DFT results

1. CoPt5Cu4 [P4/mmm]: MACE-MPA-0 (machine-learned potential) heat of formation -0.14 eV/atom
2. CaNi₅Sc₄ [P4/mmm]: MACE-MPA-0 (machine-learned potential) heat of formation -0.42 eV/atom
3. MgPbPd₄SnY [C2/m]: BEEF-vdW (remark: doubtful: it includes the strain energy of another functional's geometry) heat of formation -0.64 eV/atom
4. CsHSe [R3m]: HSE (remark: doubtful: it includes the strain energy of another functional's geometry) heat of formation -0.79 eV/atom [experiment: CsHSe (Pm-3m): formation enthalpy = -36.7 kcal/mol (298 K)]
5. B₂CY [Pbam]: HSE (remark: doubtful: it includes the strain energy of another functional's geometry) heat of formation -0.60 eV/atom
6. FeP₂Ru [Pmc2₁]: GGA-PBEsol heat of formation -0.70 eV/atom
7. As₂Co₃FeLa₂N₂ [Cm]: GGA-PBEsol heat of formation -0.83 eV/atom
8. La3RhAg2In3 [P-62m]: HSE (remark: doubtful: it includes the strain energy of another functional's geometry) heat of formation -0.61 eV/atom
9. ordered WSe₀.₅Te₁.₅ [P2/m]: DFT-LDA (remark: doubtful: it includes the strain energy of another functional's geometry) heat of formation -0.21 eV/atom
10. PPd₄ [I4₁/a]: r2SCAN+rVV10 heat of formation -0.42 eV/atom
11. CoRh₂Se₄ [Fd3̄m]: HSE (remark: doubtful: it includes the strain energy of another functional's geometry) heat of formation -0.37 eV/atom
12. Nb5Cr4Fe [P4/mmm]: r²SCAN heat of formation 0.14 eV/atom
13. AsMnRh [P6₃mc]: r²SCAN (remark: doubtful: it includes the strain energy of another functional's geometry) heat of formation -0.45 eV/atom
14. Mo3W3Si2 [R32]: WC heat of formation -0.22 eV/atom
15. N₈Sc₃Ti₅ [R3̄m]: HSE heat of formation -1.93 eV/atom
16. Si8CGe7 [Pm]: r²SCAN heat of formation 0.13 eV/atom